Computed values

[PBEsol ΔSCF on r2SCAN+rVV10 geometries] clean Al(111), Zr atom (bonded to 4 N, and to 2 Al of the surface) of intact adsorbed Zr(NMe2)4, surface coverage 0.91 nm⁻² (remark: its lab check passed, but had no case like this; its calibration, in a metal, may not carry over; less sure for a transition metal in a compound): BE(Zr 3d5/2) relative to the Fermi edge with single-line experimental calibration = 180.19 eV
[r2SCAN+rVV10] a-SiO2 terminated by OH at an areal density of 4.1 nm⁻², band of the Ru-C stretch of CH bonded to two C and Ru (the lower in wavenumber of 2 such; one mode per cell) at the reacting site before the step O-H* + O-Ru(EtCp)* → (O)2Ru* + EtCpH (earlier: Ru(EtCp)(dmpd) binds at O-H and loses dmpd as Hdmpd; dmpd = 2,4-dimethylpentadienyl), in-plane cell area of 1.5 nm² (remark: such values missed their lab check in r2SCAN+rVV10; one small patch, and a learned potential made the glass): harm. freq. = 436 1/cm, harmonic frequency of the deuterated isotopologue (D replacing H) = 408 1/cm